First-principles data

We ran r²SCAN+rVV10//rev-vdW-DF2 on the reaction TiI4(g) + 4 SiH2Cl2(g) → TiSi2(s) + SiCl2(g) + SiI2(g) + 6 HCl(g) + 2 HI(g) (remark: this method missed its lab check, putting depositions too far uphill) and found that its ΔE_rxn (electronic) is 9.66 eV, its Gibbs free energy of reaction at 200 °C and 1 bar partial pressure of each gas is 6.26 eV, its Gibbs free energy of reaction at 300 °C and 1 bar partial pressure of each gas is 5.62 eV and its Gibbs free energy of reaction at 400 °C and 1 bar partial pressure of each gas is 4.97 eV.
When the gas-phase ligand-exchange reaction WBr5 + SiCl4 → WBr4Cl + SiBrCl3 is calculated with ωB97X-D3(BJ), the r(W–Cl) for the bond formed in the first product is 2.21 angstrom, the Mayer bond index for the W-Cl bond formed in the first product is 1.25, the charge on W in the first product from Hirshfeld population analysis is 0.41 e, the Si–Br internuclear separation for the new bond in the second-listed product is 2.18 angstrom, the Mayer bond order between the newly bonded Si and Br atoms in the second product is 1.25 and the Hirshfeld (stockholder) charge on the second product's Si atom is 0.32 e.
We ran LAK on r²SCAN geometries on an O atom (bonded to 2 In and 2 Ga; 2.72 Å from the defect) at an O vacancy (charge 0; the missing O was bonded to 1 In, 1 Ga and 2 Zn; nearest metals In at 1.7 Å, Zn at 1.9 Å, Zn at 2.2 Å, Ga at 2.6 Å and In at 3.6 Å) in amorphous phase of In-Ga-Zn-O with 3:2:1 cation stoichiometry (remark: such values missed their lab check; a learned potential made the glass; includes a lasting rearrangement of the glass; the sign means little, as η is near 1) and found that its ¹⁷O QCC (C_Q) is -3.93 MHz.
We ran r²SCAN+rVV10//rev-vdW-DF2 on cleavage of AlH(CH3)2* into Al(CH3)2* and H* on NiAl(110) with Al/Ni termination and 3.7 preadsorbed Cp per nm² (lateral cell area: 1.64 nm²) (remark: the same calculation in rev-vdW-DF2 missed its lab check on clean surfaces' barriers; the layer rearranges into a higher form than its reference, and a lower one may exist; any barrier to entering the layer is left out) and found that its apparent activation barrier, referenced to the gas-phase reactant is -1.11 eV.
We ran r²SCAN+rVV10//rev-vdW-DF2 on H2 adsorbed on Si-terminated IrSi(011) (axes b < a < c) precovered with 15.3 Si per nm² (1.57 nm² cell) (remark: the same calculation in rev-vdW-DF2 missed its lab check on clean surfaces; a stray imaginary mode, so a lower structure may lie near; the layer is metastable) and found that its adsorption energy (negative values indicate binding) is -0.07 eV and its coverage-induced change in adsorption energy from the clean surface (positive if weaker) is 0.00 eV.
We ran transition-state theory on ωB97M-V//r²SCAN+rVV10 on the reaction O-Sb(OEt)2* + H2O → O-Sb(OH)(OEt)* + EtOH (co-reactant's ligand exchange; following O-H* + Sb(OEt)3 → O-Sb(OEt)2* + EtOH; the grafted Sb is bonded to one O of the surface) on α-cristobalite SiO2(101) terminated by 4.9 non-geminal single silanol groups per nm² (lateral cell area of 1.63 nm²) (remark: r2SCAN+rVV10 missed its lab check on barriers; the products lie above the transition state) and found that its log10 of the rate in s⁻¹ per unoccupied site for gas-phase reactant at 1 Torr crossing the barrier at 100 °C is -2.0, its log10 of the rate in s⁻¹ per unoccupied site for gas-phase reactant at 1 Torr crossing the barrier at 200 °C is -1.2, its log10 of the rate in s⁻¹ per unoccupied site for gas-phase reactant at 1 Torr crossing the barrier at 300 °C is -0.7, its log10 of the rate in s⁻¹ per unoccupied site for gas-phase reactant at 1 Torr crossing the barrier at 400 °C is -0.3, its log10(k/s⁻¹) from the adsorbed state at 100 °C is 0.3 and its log10(k/s⁻¹) from the adsorbed state at 200 °C is 2.9.
We ran r²SCAN+rVV10 on a surface Si atom (bonded to 3 N, and to F of the adsorbate; 0.4 Å below the adsorbate-free surface's top heavy atom) beside intact adsorbed hexafluorobutadiene on bare (0001) face of beta-Si3N4 (coverage = 0.67/nm2) (remark: the surface is metastable, as it has a lower form; at best metastable, as a reacted form is lower) and found that its minimum bond distance r_min(Si–N) is 1.67 angstrom, its length of the longest silicon–nitrogen bond is 1.73 angstrom and its r(Si_surf–F_ads) is 1.83 angstrom.
When a C-for-O substitution in tetragonal rutile tin(IV) oxide (net moment 0 μB in the +4 state and 1 μB in the +3 state, metastable atomic configuration in the +4 and +3 states) is calculated with HISS (remark: it has rearranged away from the named sites; one charge is never the lowest (negative U); the same atoms are lower as another defect; an unsure charge correction; this method missed its lab check), the (+4/+3) transition level above the valence band is 2.51 eV and the (+4/+3) transition level below the conduction band is 1.54 eV.
We ran DD-PBE0 on HSE06 geometries on a Hf-for-La substitution neighboring a vacant La site in A-lanthanum sesquioxide (charge +1, spin 1/2, about C1 symmetry, nucleus: O with 1 O at 1.33 Å and 5 La at 2.75 to 2.95 Å, 1.33 Å from the atom with the most spin) (remark: a lower, rearranged state exists) and found that its isotropic hyperfine parameter a for ¹⁷O is -31.4 MHz, its uniaxial hyperfine constant b of the oxygen-17 nucleus (A∥ = a + 2b) is -68.5 MHz and its net spin within the atom's Voronoi cell is 0.388 electrons.
When a Sc-for-Hf substitution neighboring Cu in an interstitial position in monoclinic hafnium(IV) oxide (P21/c, no. 14) (charge -1, spin 1/2, about C1 symmetry, nucleus: Hf with 7 O at 2.03 to 2.28 Å, 4.35 Å from the atom with the most spin) is calculated with r²SCAN on HSE06 geometries (remark: hardly checked against measurements for such a metal; this charge is never the stable one; the orbital term is left out, and may be large; the isotropic part lacks core polarization), the ¹⁷⁷Hf isotropic hyperfine parameter a_iso is 41.3 MHz and the dipolar ¹⁷⁷Hf hyperfine coupling constant T (A∥ = a_iso + 2T) is 1.07 MHz.
When adsorbed SiH2Cl2 on the mixed Ru/Si-terminated (110) surface of CsCl-type RuSi with a precoverage of 12.3 F atoms per nm² (lateral cell area: 0.97 nm²) is calculated with rev-vdW-DF2 (remark: the surface itself rearranges; the layer rearranges into a lower form than its reference; an adsorbed state may be short-lived; it may split as it lands; the layer has a lower arrangement that the search missed; may include a further rebuilding of the surface), the q_ads (Bader) is 0.17 e, the work function change upon adsorption, ΔΦ is -0.29 eV and the highest unscaled harmonic adsorbate frequency ω_max is 1750 cm-1.
When gaseous Ir(iPr-amd)(C2H4) (name: (N,N'-diisopropylacetamidinato)(ethylene)iridium) is calculated with ωB97X-D3(BJ), the charge on the Ir atom from Hirshfeld population analysis (HPA) is 0.12 e, the stockholder (Hirshfeld) charge of the N,N'-diisopropylacetamidinato ligand is 0.03 e and the Hirshfeld charge of the ethene ligand is -0.15 e.
We ran r²SCAN on HSE06 geometries on Ru on Ga's site in wurtzite GaN (P63mc) (charge +2, spin 1/2, about Cs symmetry, nucleus: Ru with 4 N at 1.88 to 1.93 Å, part of the defect and with the most spin) and found that its net spin within the atom's Voronoi cell is 0.604 electrons.
We ran ωB97X-D3(BJ) on the saddle point for the gas-phase Al(C2H5)3 + O → Al(C2H4)(C2H5)2 + OH abstraction reaction (on the S = 1 surface) and found that its r(C–H) for the bond being broken is 1.31 angstrom, its C-H Mayer bond order (breaking bond) is 0.55, its r_O–H (forming bond) is 1.20 angstrom and its Mayer bond order of the developing oxygen–hydrogen bond is 0.44.
We ran r²SCAN on HSE06 geometries on a La-for-Zr substitution neighboring a Ta-for-Hf substitution in hafnium zirconate (HfZrO4) (Pc, no. 7) (polar orthorhombic phase, Hf and Zr in alternate (001) planes, charge +1, spin 1/2, about C1 symmetry, nucleus: O with 2 Zr at 2.03 to 2.18 Å and 1 Hf at 2.13 Å, 4.56 Å from the atom with the most spin) (remark: a lower, rearranged state exists) and found that its ¹⁷O CQ is 1.16 MHz and its net spin within the atom's Voronoi cell is 0.025 electrons.
When Ge–Ge bond scission in the Ge model cluster Ge(GeH3)(OH)2–GeH3 by F⁻(aq) (6 extra explicit H2O, [etchant] = 1 M, associative pathway) is calculated with PBE0-D3(BJ)/SMD//B3LYP-D4 (remark: this method missed its lab check), the Gibbs free energy of the reactant complex relative to the separated reactants at 25 °C is 4.6 kJ mol⁻¹, the relative Gibbs energy of TS1 (Ge-F formation, 25 °C, separated reactants taken as zero) is 39.8 kJ mol⁻¹, the G_rel of the 1st intermediate (adduct, T = 25 °C, referenced to separated reactants) is 36.9 kJ mol⁻¹, the free energy of the second transition state (Ge–Ge bond breaking) with respect to the isolated reactants at 25 °C is 103.9 kJ mol⁻¹, the ΔG of the second intermediate vs. separated reactants (bond broken, new group bound to the center, 25 °C) is 90.1 kJ mol⁻¹ and the G_rel of the 3rd TS (H transfer, T = 25 °C, zero at separated reactants) is 101.7 kJ mol⁻¹.
We ran DD-PBE0 on the Cl dopant at the O site of amorphous In-Zn-O with cation ratio In:Zn = 1:3 (O site, pre-defect nearest-neighbor distances 2.08 Å (In), 2.11 Å (In), 2.15 Å (Zn), 2.35 Å (In)) (remark: a learned potential made the glass; not checked against measurements; one site in one model; includes a lasting rearrangement of the glass) and found that its reaction energy for filling the oxygen vacancy with ½Cl2 (charge state 0 → +1, Fermi level at the CBM, negative if favorable) is -0.99 eV and its reaction energy for filling the oxygen vacancy with ½Cl2 (charge state +2 → +1, Fermi level at the CBM, negative if favorable) is -1.09 eV.
When vacancy-mediated migration of Ga in niobium disilicide (NbSi2) (P6222, no. 180) (on the Si sublattice, in a pair with one Si vacancy) is calculated with RPBE on r²SCAN geometries (remark: not checked against measurements), the Eb(solute–vacancy), with Eb > 0 for attraction is 0.05 eV.
We ran rev-vdW-DF2 on PtI* + * → Pt* + I* on Pt(111), with * a surface site (remark: this method missed its lab check) and found that its transition-state energy relative to the adsorbed reactant is 0.38 eV.
When a F-for-O substitution neighboring a Nb-for-Zr substitution in monoclinic zirconium(IV) oxide (P21/c, no. 14) (charge +1, spin 1/2, on the O site with 3 Zr at a mean 2.09 Å, about C1 symmetry, nucleus: F with 2 Zr at 2.15 to 2.28 Å and 1 Nb at 2.23 Å, part of the defect, 2.23 Å from the atom with the most spin) is calculated with DD-PBE0 on HSE06 geometries, the ¹⁹F isotropic hfc constant is 5.31 MHz, the ¹⁹F dipolar hyperfine coupling T (A∥ = A_iso + 2T) is 22.5 MHz and the net spin within the atom's Voronoi cell is 0.034 electrons.
We ran r²SCAN molecular dynamics on the recoil ejection of CuO from the surface of O/Cu(111) at a coverage of 6.1 atoms/nm² (kick along the outward normal to the group CuO as a whole with ligands that it shared with its neighbours, which has 9 Cu-Cu and 2 O-Cu bonds to the surface and whose Cu lies 1.13 Å below the highest atom, 0.66 nm² cell at 0 K) (remark: not checked against measurements) and found that its estimated outward translational kinetic energy of emitted CuO far from the surface, given a recoil of 7.654 eV is 0.01 eV, its estimated outward translational kinetic energy of emitted CuO far from the surface, given a recoil of 8.179 eV is 0.72 eV and its estimated outward translational kinetic energy of emitted CuO far from the surface, given a recoil of 8.711 eV is 1.02 eV.
When the reaction CH4* → CH3* + H* on Si-terminated tetragonal WSi2(112) precovered with 4.8 CH3 per nm² (1.24 nm² cell) is calculated with rev-vdW-DF2 (remark: this method missed its lab check on clean surfaces' barriers), the transition-state energy relative to the adsorbed reactant is 2.15 eV, the reverse Ea relative to isolated adsorbed products is 1.48 eV, the apparent activation barrier, referenced to the gas-phase reactant is 2.02 eV and the transition-state destabilisation relative to the clean surface, both energies referenced to the gas (positive = less stable) is 0.74 eV.
When vacancy-mediated migration of Ta in niobium(III) nitride (NbN) (P-6m2, no. 187) (on the Nb sublattice, in a pair with one Nb vacancy) is calculated with DFT (r2SCAN) (remark: this method missed its lab check), the diffusion activation energy at constant vacancy concentration is 3.15 eV.
When an In atom (neighbours O at 2.01, 2.03 and 2.14 Å; nearest metal Zn at 2.88 Å; 2.89 Å from the defect) with the most spin in its sphere at an O vacancy holding one H (charge 0; as H on metal; the missing O was bonded to 1 In and 2 Zn; nearest metals Zn at 1.6 Å, In at 2.1 Å, Zn at 2.3 Å, In at 2.9 Å and Zn at 3.4 Å) in amorphous In-Zn oxide (In:Zn = 1:1) is calculated with LAK on r²SCAN geometries (remark: a learned potential made the glass; this form is never the stable one in HSE06), the Ns↑ − Ns↓ in the atom's PAW sphere is 0.094 electrons, the p-electron spin moment of the atom within its PAW sphere is 0.098 electrons and the local d spin magnetization in the PAW sphere is 0.001 electrons.
We ran PBEsol ΔSCF on r²SCAN+rVV10 geometries on a surface Zn atom (bonded to 2 O and F, and to F of the adsorbate; 2.7 Å below the adsorbate-free surface's top heavy atom) beside reacted WF6 (split into F5W (on O and Zn) and F (on Zn)) on fluorinated wurtzite ZnO(10-10), with 11.9 F per nm² (coverage 0.75 per nm²) (remark: its lab check passed, but had no case like this; the surface is metastable, as it has a lower form; its calibration, in a metal, may not carry over; other products may be lower) and found that its BE(Zn 2p3/2) relative to E_vac of the surface prior to adsorption (single-line experimental calibration) is 1028.35 eV.
When the band of the Si-N stretch of NH2 bonded to Si (one mode per cell) at the reacting site after the step NH3(g) → NH2* + H* (at the two atoms of one dimer (bare Si and bare Si)) on silicon (001) (clean, 2x1 reconstruction) (A_cell = 2.4 nm²) is calculated with rev-vdW-DF2 (remark: the product may have lower forms), the harmonic vibrational frequency is 810 cm-1.
When substitutional N on an O site with added H near the amorphous Al2O3/amorphous InGaZn4O7 interface (2.2 angstroms inside the InGaZn4O7 (amorphous) from interface 1) is calculated with hybrid DFT (HSE06) (remark: one site in one model; not checked against measurements), the Eb(H) at constant q = 0 (vs. free H atom, Eb > 0 means bound) is 4.21 eV and the Eb(H) at EF = EC of a-InGaZn4O7 (vs. free H atom, Eb > 0 means bound) is 3.49 eV.
We ran r²SCAN+rVV10//rev-vdW-DF2 on Si2H6(a) → SiH3SiH2(a) + H(a) on the Ru(0001) surface with a preadsorbed fluorine density of 11.8 atoms/nm² (lateral cell area: 1.02 nm²) (remark: not checked against measurements; it may split as it lands; an adsorbed state may be short-lived) and found that its surface reaction energy ΔE, each adsorbate in its own cell is -0.33 eV.
We ran optB86b-vdW on r²SCAN geometries on a Pd-for-C substitution in tantalum aluminum carbide (Ta2AlC) (P63/mmc, no. 194) (remark: not checked against measurements) and found that its dissolution energy of Pd with bulk Pd and diamond as reference states is 6.95 eV.
When a P-for-Si substitution neighboring a P-for-Si substitution in hafnium(IV) silicate (HfSiO4) (I41/amd, no. 141) (charge +1, spin 1/2, about C1 symmetry, nucleus: O with 1 P at 1.60 Å and 2 Hf at 2.23 to 2.29 Å, 1.6 Å from the atom with the most spin) is calculated with r²SCAN on HSE06 geometries (remark: this charge is never the stable one), the ¹⁷O CQ is -5.76 MHz and the net spin within the atom's Voronoi cell is 0.026 electrons.
When an O atom (bonded to 1 In and 2 Ga at 1.84 to 2.39 Å) in amorphous In-Ga-Zn oxide (In:Ga:Zn = 1:2:1) (defect-free, quenched sample 6) is calculated with LAK on r²SCAN geometries (remark: such values missed their lab check; a learned potential made the glass), the ¹⁷O QCC (C_Q) is 5.08 MHz.
When an H atom (of a hydroxyl; nearest O at 0.989 and 1.83 Å; its O has In at 2.20 Å (which has 6 O), In at 2.20 Å (7 O), In at 2.48 Å (6 O)) at interstitial H (charge +1; as a hydroxyl; nearest metals In at 2.5 Å, In at 2.6 Å, Ga at 2.6 Å, In at 3.0 Å and In at 3.3 Å) in amorphous indium-gallium oxide (2:1 In:Ga) is calculated with HSE06 on r²SCAN geometries (remark: such values missed their lab check, which had only other elements; a learned potential made the glass), the NQCC C_Q for ²H is 0.227 MHz and the EFG asymmetry parameter η is 0.03.